Calculated properties

| compound | space group | theory | remark | highest optical phonon frequency at Γ [cm-1] |
|---|---|---|---|---|
| lanthanum silver telluride LaAgTe₂ | No. 14 | r²SCAN+rVV10 | without LO-TO splitting | 148 |
| K₂Co(CO₃)₂·4H₂O | No. 14 | r²SCAN+U+rVV10 | without LO-TO splitting | 3384 |
| MgSe2O7 | P-1 | DFT-r2SCAN | without LO-TO splitting | 1018 |
| ZnSb2F8 | C2/m | r²SCAN+rVV10 | without LO-TO splitting | 548 |
| filled skutterudite SrRu₄Sb₁₂ | - | DFT-r2SCAN | without LO-TO splitting | 221 |
| niobium trisulfide-HP | - | r²SCAN+rVV10 | without LO-TO splitting | 519 |
| W₂OF₈ | No. 1 | r²SCAN+U+rVV10 | without LO-TO splitting | 900 |
| strontium iridium fluoride SrIrF₆ | No. 148 | DFT-r2SCAN | without LO-TO splitting | 622 |
| CaSc₃(BO₃)₄ | No. 155 | DFT-r2SCAN | without LO-TO splitting | 1250 |
| barium lanthanum indium selenide Ba₃LaInSe₆ | No. 167 | r²SCAN+rVV10 | without LO-TO splitting | 183 |
| palladium chromium oxide PdCr₂O₆ | No. 58 | r²SCAN+U | without LO-TO splitting | 684 |
| Cs₃VO(CO₃)(O₂)₂ | No. 8 | DFT-r2SCAN | without LO-TO splitting | 1567 |
| NaH₆TeO₆F | No. 146 | r²SCAN+rVV10 | without LO-TO splitting | 3247 |
| gadolinium copper oxide GdCuO₂ | No. 194 | DFT-PBEsol | without LO-TO splitting | 721 |
| barium metasilicate | No. 166 | DFT-r2SCAN | without LO-TO splitting | 802 |
| SrY2GeN4 | Cmcm | DFT-r2SCAN | has imaginary modes; without LO-TO splitting | 810 |
| Sn3GeSe4 | Pm | r²SCAN+rVV10 | without LO-TO splitting | 210 |
| lanthanum cobalt aluminum oxide La₃CoAl₂O₉ | No. 164 | r²SCAN+U | has imaginary modes; without LO-TO splitting | 793 |
| copper chromium selenide Cu₂CrSe₄ | No. 111 | r²SCAN+rVV10 | without LO-TO splitting | 378 |
| La4Se5S | Immm | r²SCAN+rVV10 | has imaginary modes; without LO-TO splitting | 236 |
| tungsten trioxide | No. 57 | DFT-r2SCAN | has imaginary modes; without LO-TO splitting | 1055 |
| ammonium metaarsenite | No. 14 | r²SCAN+rVV10 | without LO-TO splitting | 3224 |
| CaCu5-type SrPt₅ | - | DFT-r2SCAN | without LO-TO splitting | 207 |
| scandium gallium molybdenum oxide ScGaMoO₆ | No. 102 | DFT-r2SCAN | without LO-TO splitting | 838 |
| Cu₂HgSnTe₂S₂ | No. 42 | r²SCAN+rVV10 | without LO-TO splitting | 296 |
| tantalum oxyphosphate | No. 85 | DFT-r2SCAN | without LO-TO splitting | 1182 |
| Ca₁₀(O₂)(PO₄)₆ | No. 147 | DFT-r2SCAN | without LO-TO splitting | 1138 |
| potassium thorium phosphate | No. 15 | DFT-r2SCAN | has imaginary modes; without LO-TO splitting | 1144 |
| C4H14Li2O12P4 | C2/c | r²SCAN+rVV10 | has imaginary modes; without LO-TO splitting | 3364 |
| MnHfSb₂O₈ | No. 65 | r²SCAN+U | without LO-TO splitting | 792 |
| Ba₂YO₃Br | No. 129 | DFT-r2SCAN | has imaginary modes; without LO-TO splitting | 576 |
| cesium niobium fluoride Cs₂NbF₆ | No. 12 | PBEsol+U | without LO-TO splitting | 569 |